DFT results

## anatase TiO2 co-doped with 1 La substituting for Ti and 1 interstitial H per 8 formula units, lowest arrangement found, stress-free, space group P1
HSE06 on r2SCAN+rVV10 geometries results
remark: not checked against measurements
theoretical energy gap: 4.03 eV

## Sc-doped monoclinic ZrO2 (P21/c) with 6.25% of cation sites doped, charge-compensating O vacancies on 1.56% of O sites and uncompensated O vacancies on a further 1.56%, stress-free, one quasi-random Zr30Sc2O62 cell
r²SCAN results
remark: not checked against measurements
theoretical energy gap (counting any defect levels): 1.66 eV

## tetragonal (P42/nmc) Hf0.5Zr0.5O2 co-doped with Al on 6.25% and Ga on 6.25% of the cation sites, with compensating vacancies on 3.12% of the O sites, stress-free, one quasi-random Hf14Zr14Al2Ga2O62 cell
LDA results
remark: not checked against measurements; the tetragonal cell is distorted, and is tetragonal only on average
theoretical energy gap (counting any defect levels): 3.85 eV

## wurtzite AlN co-doped with Mg (8.33% of cation sites) and Zr (8.33% of cation sites), (0001) film at +1% biaxial strain, one quasi-random Al40Mg4Zr4N48 cell
HSE06 on r2SCAN+rVV10 geometries results
remark: this method missed its lab check
theoretical energy gap (counting any defect levels): 3.68 eV